Calculated properties

According to GGA-PBEsol, Mg4SiGeO8 (space group P3m1) has a mean electron effective mass of 0.41 m_e.
According to LAK, a gold dopant on a zinc site (AuZn) in RhZnCuO4 (space group Imma, No. 74) (1 in 4) has a density of states within about 0.4 eV of the Fermi level of 0.576 states/eV per atom.
At the HSE06 hybrid DFT level, AgRhMg4 (space group P4/mmm, No. 123) shows a density of states within about 0.4 eV of the Fermi level of 0.250 states/eV per atom.
According to GGA-PBEsol, Pt substituting for Co in VIrCoGa (space group F-43m) (1 in 8) has a density of states within about 0.4 eV of the Fermi level of 0.725 states/eV per atom, a spin polarisation near the Fermi level of 46.54 %, a net spin moment of the cell of 16.95 μB and a largest spin moment on one atom of 1.432 μB.
At the HSE06 hybrid DFT level, the (11-20) surface of Rb4SeTe (space group R-3m) (8.7 Å film) shows a surface energy of 0.20 J/m2.
At the HSE06 hybrid DFT level, a bismuth dopant on a niobium site (BiNb) (6-fold site) in NbSeO5 (space group P1, No. 1) (1 in 4) shows a calculated widest gap near the Fermi level of 2.925 eV and a calculated gap between filled and empty levels of 2.925 eV.
At the r2SCAN meta-GGA level, MgC2 (space group C2/m) shows a volume of 12.0 Å³/atom.
At the vdW-DF2 level, the (0001) surface of TaMo6 (space group R-3m) (12.7 Å film) shows a work function of 4.43 eV.
According to DFT-LDA, Sc3SeS2 (space group Immm, No. 71) has a density of states within about 0.2 eV of the Fermi level of 0.552 states/eV per atom.
At the rVV10 level, Ni2Co4Ru (space group I4mm, No. 107) shows a density of states within about 0.2 eV of the Fermi level of 1.316 states/eV per atom, a spin polarisation near the Fermi level of -43.03 % and a largest spin moment on one atom of 1.655 μB.
At the HSE06 hybrid DFT level, a silicon dopant on an indium site (SiIn) (site 5 of 5) in AlIn5As6 (space group Pm, No. 6) (1 in 10) (remark: doubtful: it includes the strain energy of another functional's geometry) shows a substitution energy of 1.59 eV.
According to GGA-PBEsol, the (100) surface plane of IrFe5 (space group Cmmm, No. 65) (4.0 Å film) has a mean distance to the nearest neighbour of 2.416 Å, a distance between the film's outermost nuclei of 2.040 Å and a shortest distance between two atoms of 2.397 Å.